Computed values

Task: estimate the LAK result for oxygen vacancy in TiN(001)/a-HfO₂/TiN(001) stack (+5.2 O/nm²) (4-fold Hf-coordinated site in a-HfO₂, 7.8 Å from the electrode's outermost plane at interface 1, 8.6×10¹³ cm⁻²) (remark: one site in one model; the defect moves or rebonds away from this site; includes another atom's leaving its site; includes a wider rearrangement of the stack; a lone defect's would differ; not checked against measurements).
Answer: formation energy with the electron reservoir at the electrode Fermi level and O₂ molecules as the atomic reservoir 1.98 eV, ΔE_scav for this O taking an inner N site of the electrode, with the N displaced towards or into the interface, negative if favorable 2.60 eV and ΔE(O: this site → nearer interface), negative if favorable 0.18 eV